DFT results

At the PBEsol level, AgNbHf [No. 107] shows a frequency of the lowest Γ-point optical mode (negative values denote imaginary frequencies) of 86.17 cm^-1.
According to MS-PBEl, AlRh4Nb [No. 216] has a DOS within ~0.2 eV of EF of 0.837 states/eV per atom.
At the HSE06 level, AlWMo4 [No. 12] shows a DOS within ~0.2 eV of EF of 0.379 states/eV per atom.
At the PBEsol level, MnTe [No. 87] (cell parameters taken from NiTe) shows a DOS within ~0.2 eV of EF of 0.678 states/eV per atom, a spin polarization near the Fermi level of 2.89 %, a c11 of 26.31 GPa, a c12 of 112.0 GPa, a c13 of 78.68 GPa and a c33 of 149.4 GPa.
At the r2SCAN level, GaAuSr2 [No. 38] shows a formation energy from the elements of -0.61 eV atom⁻¹.
At the r2SCAN level, MgLa4Sr [No. 123] shows a B0 of 23 GPa.
According to PBEsol, AlBN2 [No. 156] (biaxially strained by +1.5% in the (0001) plane, cell otherwise fixed) has a static dielectric constant ε0 of 11.1.
At the HSE06 level, Zn2CuPdSr4 [No. 189] (remark: doubtful: it includes the strain energy of another functional's geometry) shows a formation energy from the elements of -0.31 eV atom⁻¹.
According to r2SCAN+rVV10, Ge2SeTe [No. 160] (R3m configuration, 55% heteroatomic pairs) has a crystallographic density Dx of 5.407 g/cm³, an average distance from each atom to its closest neighbor of 2.646 angstrom, a lattice constant a of 7.838 angstrom and a lattice constant c of 24.37 angstrom.
According to HSE06, ZnInGaSnN4 [Amm2] (Cm order with 50% unlike pairs) has a calculated energy gap of 0.33 eV.
At the PBEsol level, AgCu3 [No. 139] shows a formation energy from the elements of 0.08 eV atom⁻¹.
At the PET-MAD-S 1.6 (machine-learned potential) level, SnBa4Cl10 [No. 87] shows a frequency of the lowest Γ-point optical mode (negative values denote imaginary frequencies) of -25.49 cm^-1.
According to SCAN+rVV10, SnTiBa2O6 [No. 123] (P4/mmm configuration, 67% heteroatomic pairs) has an energy relative to the ordered Fm-3m structure of 7.715 meV per atom.
According to LDA, TiGe [P63/mmc] has a calculated energy gap of 0.00 eV.
At the HSE06+D3 level, Sb4S3Se2Te [P3m1] (-0.75% uniaxial strain along [1-100]) shows an average transverse strain of 0.244 %.
At the r2SCAN level, brannerite-type V2ZnO6 (biaxial ε∥ = -3%, (010) plane) (remark: doubtful) shows an electron band mass of 1.68 m_e.